First-principles data

Within DFT (r2SCAN), the AlPt5(100) surface in C2/m (5.7 Å film) is found to have a work function Φ of 5.4 eV.